Simulation summary

| formula | symmetry | system | functional | remark | result |
|---|---|---|---|---|---|
| Ti3SiC2 | P63/mmc | interstitial Ta | r2SCAN meta-GGA | not checked against measurements; it pushes an atom of Ti off its site | dissolution energy of Ta, referenced to bulk Ta 2.44 eV |
| reaction Si2H6* → SiH3SiH2* + H* on Si-terminated C54-TiSi2(111) precovered with 3.9 (Cp) per nm² | - | supercell area of 1.82 nm² | rev-vdW-DF2 | this method missed its lab check on clean surfaces' barriers; the layer has a lower arrangement that the search missed; the saddle has no imaginary mode on a rigid slab; getting through the layer probably has a higher barrier; it binds differently on the clean surface; the clean surface's cell may differ in width | TS energy shift, covered minus clean surface, gas-referenced 0.92 eV |
| fluorinated (111) surface of cubic bixbyite In<sub>2</sub>O<sub>3</sub>, 3.4 F atoms/nm² | - | ligand transfer F* + HBr → Br* + HF, which hands Br to a top In atom (originally bonded to 3 O and 3 F), 1.78 nm² supercell | r2SCAN+rVV10 | not checked against measurements; the reagent may bind far more strongly at the surface's O | E<sub>ads</sub> of the reactant prior to reaction (more negative = stronger binding) -0.27 eV |
| initially adsorbate-free Al(110) slab with F added at an areal density of 8.9 nm⁻² | - | recoil ejection of AlF from the surface, kick along the outward normal to the group AlF as a whole, which has 4 Al-F and 1 Al-Al bonds to the surface and whose Al lies 1.43 Å below the highest atom, 0.90 nm² cell at 0 K, one trajectory after a recoil of 11.63 eV | r2SCAN molecular dynamics | - | maximum restoring force on AlF 5.65 eV/Å; outward z-displacement of AlF at the point of maximum force 0.86 Å; angle between the AlF velocity and the surface normal at the moment of escape 82 degrees; surface-parallel component of the AlF translational energy at escape 0.99 eV; KE_rot + KE_vib of AlF as it clears the surface 0.05 eV; slab kinetic energy as AlF clears the surface 2.35 eV |